Computed values

* freestanding (100)-oriented HfO₂ thin film 6 cation layers thick, cut from the ferroelectric orthorhombic Pca2_1 phase, polar axis c, 1×2 cell, bare, doped with 1 Ca for Hf and 1 O vacancy per 51 Å² cell, dopants in the middle layers: r²SCAN+rVV10 (remark: not checked against measurements; the doped film is only metastable) avg. effective CN of Ca 5.7, mean Ca–ligand bond length 2.268 angstrom, average Bader charge of Ca 1.57 e, min. V_O–Ca spacing 1.99 angstrom, average change in bond vectors far from the dopants 0.15 angstrom